When the elementary step CNH* → NH* + C* on CoSi(100) with mixed Co/Si termination is calculated with rev-vdW-DF2 (remark: this method missed its lab check), the activation barrier from the adsorbed reactant is 1.87 eV.